Formula	Symmetry	Case	Theory	Remark	Result
Ca₄LaSr₂	#156	(112̄0) surface plane, 3.9 Å thick film	PBEsol	-	workfunction 2.72 eV
Fe₅Ni₃	#65	-	PET-OMat-S (machine-learned potential)	-	incompressibility 144 GPa
Bf-titanium monoboride	-	(100) surface plane, 8.1 Å thick film	HSEsol	doubtful: it includes the strain energy of another functional's geometry	γ_surf 3.69 J m-2
AlGa₃N₆Sc₂	#12	(100) surface plane, 4.5 Å thick film	r2SCAN+SOC	-	electron affinity χ 2.77 eV
ordered Mg₁.₅Cd₀.₅Ge	#224	-	r²SCAN	-	E_f -0.24 eV/atom
InMgScZn	#216	Li atom occupying a Mg lattice site (LiMg), sublattice concentration 1/8	r2SCAN+SOC	-	substitution energy -0.44 eV
FeAl6Si2	P-62m	(10-10) surface, 11.5 Å film	LDA	-	workfunction 4.05 eV
Rh₂Y₂Zn	#15	-	PBEsol	-	E_f -0.72 eV/atom
C₅Si₄W	#160	Nb atom occupying a W lattice site (NbW), sublattice concentration 1/4	vdW-DF-cx	doubtful: it includes the strain energy of another functional's geometry	substitution energy -0.80 eV
Y5ScSb6	C2/m	Te substituting for Sb (site 2 of 2), 1 in 18	r²SCAN	-	density of states within about 0.4 eV of the Fermi energy 0.159 states/eV per atom
magnesium sulphate (MgSO₄)	#82	vanadium atom occupying a S lattice site, sublattice concentration 1/4	LDA	-	net spin magnetisation per cell 1 μ_B; largest on-site spin moment 0.194 μ_B
In₃Ni₅Sn₂	#63	(010) surface plane, 12.7 Å thick film	PBEsol	-	γ_surf 1.36 J m-2
HfMn2Pt9	P4/mmm	neutral Pt vacancy (site 2 of 4), 24-atom cell	mBEEF	-	density of states within about 0.4 eV of the Fermi energy 0.650 states/eV per atom; spin polarization near the Fermi level 19.16 %; net spin magnetisation per cell 17.34 μ_B; largest on-site spin moment 4.195 μ_B
Cd₃In₂O₆	#160	Mg atom occupying an In lattice site (MgIn) (5-fold site), sublattice concentration 1/6	HSE06	-	calculated largest gap near EF 1.160 eV; calculated energy gap between occupied and unoccupied states 0.000 eV; net spin magnetisation per cell 1 μ_B; largest on-site spin moment 0.182 μ_B
C₂CrNb₂W	#99	-	PBEsol	-	lowest optical-branch frequency at the BZ center (negative for an imaginary mode) 123.4 cm-1
AsP₅Sr₃Tl₆	#8	-	PET-OMAD-S (machine-learned potential)	-	cell volume per atom 27.5 A^3/atom